DFT results

formula & symmetry & case & functional & remark & result & experimental value \\
\hline
Si$_3$CGe$_2$ & Imm2 & - & PW91 & - & average DOS within approximately ±0.2 eV of the Fermi level 0.082 states/eV per atom & - \\
Ni$_2$MnSi & P4$_2$/mmc & - & PW91 & not the ground state & degree of spin polarisation around E$_F$ -30.93 %; largest atomic spin magnetic moment 3.134 μ_B & - \\
InCd$_3$ & Immm & -0.8% uniaxial strain parallel to [100] & GGA-PBEsol & - & volume 22.5 A^3/atom & - \\
MoW$_3$O$_{12}$ & Cmmm & - & LDA & - & volume 13.6 A^3/atom & - \\
Ruddlesden-Popper ZrSr$_2$O$_4$ & - & (001) in-plane biaxial strain of -3% & r²SCAN & - & strain along the (001) plane normal 1.940 % & - \\
ScInAlGaN4 & Imma & +1.6% biaxial strain in the (010) plane & GGA-PBEsol & - & volume 10.6 A^3/atom & - \\
InN & P$\bar{6}$m2 & - & GFN1-xTB (tight binding) & doubtful: the cell is unstable against strain in DFT & Hill shear modulus 22.24 GPa; Young's modulus E in the Hill approximation 62.35 GPa; ν$_H$ 0.402 & - \\
SnSTe & R3m & - & r²SCAN+D3(BJ) & - & volumetric mass density 5.775 g/cm³; mean distance to the closest neighbouring atom 2.805 Å; lattice parameter a 3.591 Å; c 21.50 Å; mean Sn-site bond distance (CN = 3) 2.582 Å & - \\
SnTiS$_4$ & P3m1 & - & PBE+rVV10L & - & average electron effective mass 0.76 m_0 & - \\
AlGdO$_3$ & C2/m & - & SevenNet-l3i5 (machine-learned potential) & - & formation energy per atom -3.06 eV/atom & AlGdO3 (perovskite, Pnma): formation enthalpy -3.7001 eV/atom (298 K) \\
Nb$_2$LiNaO$_6$ & R3 & (0001) in-plane biaxial strain of +2.4% & GGA-PBEsol & - & strain energy E$_s$ 7.256 meV/atom; mean in-plane stress (negative in compression) 4.457 GPa & - \\
BAs & P6$_3$/mmc & - & rev-vdW-DF2 & - & volumetric mass density 3.911 g/cm³; mean distance to the closest neighbouring atom 1.956 Å; lattice parameter a 3.388 Å; c 7.325 Å; mean As-site bond distance (CN = 3) 1.956 Å & BAs (zincblende, F-43m): density 5.22 g/cm³ (300 K) \\
NbTi$_3$Si$_8$ & Amm2 & - & BLYP & - & formation energy per atom -0.26 eV/atom & - \\
Cd$_5$S$_4$Se & R3m & - & GGA-PBEsol & - & formation energy per atom -0.60 eV/atom & - \\
MoKCsF$_6$ & F$\bar{4}$3m & +1.6% uniaxial strain parallel to [111] & PET-OMat-S (machine-learned potential) & - & strain energy E$_s$ -0.600 meV/atom; longitudinal stress in uniaxial tension (+) or compression (−) -0.187 GPa & - \\
Nb$_3$Sr$_2$BaO$_9$ & P4/mmm & +2.4% equibiaxial strain in (110), other strain components zero & r²SCAN & doubtful & strain energy E$_s$ 18.43 meV/atom & - \\
BiGaS3 & R3c & - & PET-OMAD-S (machine-learned potential) & - & lowest Γ-point phonon frequency excluding acoustic modes (imaginary reported as negative) 52.10 cm-1 & - \\
RuHfSr$_2$O$_6$ & P4/mcc & - & GGA-PBE & - & volume 13.2 A^3/atom & - \\
MnPdPtCo & Pmmm & under uniaxial strain of -2.4% in the [010] direction, other dimensions fixed & LDA & - & average DOS within approximately ±0.4 eV of the Fermi level 1.203 states/eV per atom; largest atomic spin magnetic moment 3.276 μ_B & - \\
Ti$_3$TaSi$_4$ & Pmmm & - & LDA & - & average DOS within approximately ±0.2 eV of the Fermi level 0.576 states/eV per atom & - \\
Bi$_4$O$_3$S$_3$ & C2 & - & PBE+D3 & - & volume 21.2 A^3/atom & - \\
MoWS$_3$Se & Cm & - & r²SCAN+rVV10 & - & hole effective mass (harmonic mean over directions) 0.688 m_0 & - \\
Co$_2$CSe & Pmn2$_1$ & - & revPBE & - & average DOS within approximately ±0.2 eV of the Fermi level 0.693 states/eV per atom & - \\
MoWV$_2$S$_8$ & P3m1 & - & r²SCAN+rVV10 & - & average DOS within approximately ±0.4 eV of the Fermi level 0.146 states/eV per atom; degree of spin polarisation around E$_F$ -34.90 %; largest atomic spin magnetic moment 0.967 μ_B & - \\